With r2SCAN meta-GGA, we obtain for Ga1 O6 Y3 (space group Cmc2₁) a specific heat capacity at 300 K of 0.461 J/(g K).
With r²SCAN + spin-orbit coupling, we obtain for discandium trisulfide (space group P-1) a thermoelectric power of the undoped crystal at 900 K with density-of-states scattering of 501 μV K⁻¹.
With HSE06 hybrid DFT, we obtain for Sr2HoSbO6 (space group P21/c) an ε∞ of 3.58, an optical refractive index of 1.89, a refractive index anisotropy (Δn) of 0.008, a sub-bandgap reflectance of 0.095 and an electronic polarisability of 15.4 Å³ per formula unit.
With HSE06 + spin-orbit coupling, we obtain for bulk Janus 3R-molybdenum sulfoselenide an intrinsic Seebeck coefficient at 900 K of -67 μV K⁻¹.